Calculated properties

[DFT-HSE06] SiO₂ on the polar planes of GaN, added S atom (bonded to 3 Ga at 2.22 to 2.25 Å; 0.4 Å into the GaN from the interface at the N face (000-1) of GaN) at an N dangling bond (backed by three Ga) with S in place of the N (charge 0; 0.4 Å into the GaN from the interface at the N face (000-1) of GaN) in a stack (remark: one small model of the interface): intrinsic-atomic-orbital (IAO) charge of S (ground state) = -0.14 e
[HSE06 on HSE06+D3(BJ) geometries] a-Al₂O₃ on monolayer MoS₂, S atom (bonded to 3 Mo at 2.35 to 2.36 Å; 3.1 Å from the defect's centre; 1.5 Å into the monolayer MoS2 from the other interface) at an S vacancy (charge +1; spin moment 1 μB; 1.6 Å into the monolayer MoS2 from the interface) in a stack (remark: one small model of the interface): intrinsic-atomic-orbital (IAO) charge of S (ground state) = -0.16 e